Computed values

At the DFT (r2SCAN) level, the Be_{i} defect in NNb (space group P-6m2, no. 187) shows a partial charge on beryllium from Bader analysis of 1.17 e, a magnetic moment on the Be atom of 0 μB, an Ω_rel of 6.6 Å3 and a d_min(Be-N) of 1.67 Å.
At the DFT (r2SCAN) level, the Be_{Si}–Ge_{Si} center in 4H-CSi (4H polytype, charge -2, on the Si site with 4 C at 1.89 to 1.90 Å, atom: Be with 4 C at 1.87 to 1.92 Å, part of the defect) shows a net Bader charge on Be in the ground state of 1.65 e.
According to DFT (r2SCAN), the Be_{C} defect in C2SiTi3 (space group P63/mmc, no. 194) has a partial charge on beryllium from Bader analysis of -0.61 e, a magnetic moment on the Be atom of 0 μB, an Ω_rel of 6.7 Å3 and a d_min(Be-Ti) of 2.21 Å.
According to DFT (r2SCAN), the B_{Be}–H_{i} center in wurtzite BeO (charge -2, atom: Be with 3 O at 1.56 to 1.71 Å, 1 B at 1.85 Å and 1 Be at 2.09 Å, 1.9 Å from the defect) has a net Bader charge on Be in the ground state of 1.67 e and a Be Bader charge variation ΔQ with respect to the perfect lattice of -0.05 e.